CaAu2Ge2 (I4/mmm): calculated and measured properties

Lattice constant c. Calculations give 10.34 Å with r2SCAN. Experiment gives 10.23 Å (ThCr2Si2 type, X-ray diffraction).